First-principles data

GB diffusion of Zn in bcc Mo (along the Σ5(310)[001] STGB) was studied in RPBE (remark: the same calculation in r2SCAN missed its lab check), where its migration activation energy Em of interstitial(cy) Zn parallel to [001] equals 1.10 eV and its migration activation energy Em of interstitial(cy) Zn parallel to [1-30] equals 1.10 eV.